First-principles data

According to MACE-MPA-0 (machine-learned potential), orthorhombic Ga₃PSb₂ (Imm2) (-2.4% equibiaxial strain in (010)) (remark: without LO-TO splitting) has a highest Γ-point phonon frequency of 348 cm^-1.
According to GGA-PBEsol, Ga4PAs3 (Amm2) (+1.5% biaxial strain in the (001) plane) (remark: without LO-TO splitting) has a highest Γ-point phonon frequency of 332 cm^-1.
At the GGA-PBE level, trigonal TlAlPAs (P3m1) (lattice fixed to that of InAlPAs) (remark: without LO-TO splitting) shows a highest Γ-point phonon frequency of 381 cm^-1.
According to GGA-PBEsol, trigonal GaAlNP (P3m1) (+1% equibiaxial strain in (0001)) (remark: without LO-TO splitting) has a highest Γ-point phonon frequency of 542 cm^-1.
According to GGA-PBEsol, tetragonal Na₂Li₃F₅ (I4/mmm) (remark: without LO-TO splitting) has a highest Γ-point phonon frequency of 603 cm^-1.
According to LDA, B2 cobalt aluminide (Pm3̄m) (P = 5 GPa) (remark: without LO-TO splitting) has a highest Γ-point phonon frequency of 361 cm^-1.
According to PET-OMAD-S (machine-learned potential), trigonal B₃PAsSb (P3m1) (remark: without LO-TO splitting) has a highest Γ-point phonon frequency of 767 cm^-1.
At the GGA-PBEsol level, orthorhombic BaPbTi₂O₆ (Amm2) (remark: without LO-TO splitting) shows a highest Γ-point phonon frequency of 771 cm^-1.
At the SevenNet-l3i5+D3(BJ) (machine-learned potential) level, trigonal LiCaGaAs₂ (P3m1) (-2.4% equibiaxial strain in (0001)) (remark: without LO-TO splitting) shows a highest Γ-point phonon frequency of 388 cm^-1.
At the revPBE level, α-titanium (P6₃/mmc) ([0001]–[11̄00] shear strain: +3.6%) (remark: doubtful: differences from other cells or methods may come from unequal k-meshes, smearings or other settings; without LO-TO splitting) shows a highest Γ-point phonon frequency of 180 cm^-1.
At the GGA-PBEsol level, monoclinic InGaAlN₃ (Cm) (remark: without LO-TO splitting) shows a highest Γ-point phonon frequency of 690 cm^-1.
According to GGA-PBEsol, monoclinic InAl₃SbAs₃ (Cm) (remark: without LO-TO splitting) has a highest Γ-point phonon frequency of 354 cm^-1.
According to PET-OMat-S (machine-learned potential), trigonal GaB₂N₂P (P3m1) (P = 5 GPa) (remark: without LO-TO splitting) has a highest Γ-point phonon frequency of 1099 cm^-1.
According to EAM (force field), orthorhombic CoCu (Cmme) (remark: without LO-TO splitting) has a highest Γ-point phonon frequency of 293 cm^-1.
At the SevenNet-0 (machine-learned potential) level, tetragonal Nd₂FeO₄ (I4/mmm) (remark: without LO-TO splitting) shows a highest Γ-point phonon frequency of 475 cm^-1.
At the PET-OMat-S (machine-learned potential) level, monoclinic HfMoCN (Pm) (remark: without LO-TO splitting) shows a highest Γ-point phonon frequency of 748 cm^-1.